Compound; Space group; Case; Functional; Remark; Result
TaW2; I4/mmm; neutral N_{i} center, 27-atom host supercell, W-rich regime; HSE06; doubtful: it includes the strain energy of another functional's geometry; ΔE_f -1.50 eV
VAu3; P4/nmm; (001) surface, 13.3 Å film; r²SCAN; -; surface energy γ 1.18 J/m2
ScTiCo2; Fm-3m; -; PBEsol; -; mean atomic volume 13.6 Å^3/atom
YCo2Ge2; P4/nmm; (100) surface, 6.0 Å film; LDA; -; vacuum work function 4.30 eV
chalcopyrite CuAlSe2; I-42d; Li_{Al} center, 1 in every 8 substituted; vdW-DF2; doubtful: it includes the strain energy of another functional's geometry; energy of substitution 0.46 eV
Zr2TiS2Se4; P3m1; neutral V_{Se} center (site 2 of 4), supercell size: 36 atoms, reference: pure elements; LDA; doubtful: it includes the strain energy of another functional's geometry; ΔE_f 3.51 eV
La5ZnPb3; P63/mcm; -; HSE06; -; mean atomic volume 32.4 Å^3/atom
plattnerite (PbO2); -; (001) face, film thickness 8.5 Å; HSE06; -; calculated minimum direct energy gap 1.014 eV